LaYMg4 [No. 216] / r²SCAN / number of 5d electrons per lanthanum atom in filled states: 2.9 / occupied La 5d band center relative to the Fermi level: -1.30 eV / number of 4f electrons per lanthanum atom in filled states: 0.1 / occupied La 4f band center relative to the Fermi level: -0.61 eV / number of 4d electrons per yttrium atom in filled states: 2.3 / occupied Y 4d band center relative to the Fermi level: -1.07 eV